Calculated properties

Ti8Mn4BeOs3 (Pm-3m) by DFT-PBE => magnetic moment 0.08 μB per atom
Cu3Ru (Pm-3m) by BLYP => density of states within about 0.4 eV of the Fermi level 0.960 states/eV per atom
cubic perovskite BaZrO3, neutral Zr monovacancy, 40-atom cell by DFT-PBE (remark: doubtful: the moment doesn't fit the electron count, so bands are partly filled on this k-mesh) => net spin moment of the cell 3.333 μB, largest spin moment on one atom 0.280 μB
CoNi3Al4 (Im-3m) by DFT (LDA) => calculated band gap 0.00 eV